{"formula": "amorphous In-Ga-Zn oxide (In:Ga:Zn = 4:2:3)", "case": "O atom (bonded to 3 In at 2.08 to 2.16 Å), defect-free, quenched sample 3", "xc": "HSE06 on r2SCAN geometries", "remark": "such values missed their lab check; a learned potential made the glass; the sign means little, as η is near 1", "C_Q (e²qQ/h) of ¹⁷O [MHz]": 4.03}
{"formula": "clean monoclinic HfO2(-111) surface", "case": "C atom (bonded to 3 H and Ga; C-Ga 1.96 Å) of intact adsorbed GaMe3, at a coverage of 0.76/nm²", "xc": "HSE06 ΔSCF on r2SCAN+rVV10 geometries", "remark": "its lab check passed, but had no case like this", "C 1s BE (vs. E_vac of the adsorbate-free surface, one-point calibration to experiment) [eV]": 288.37}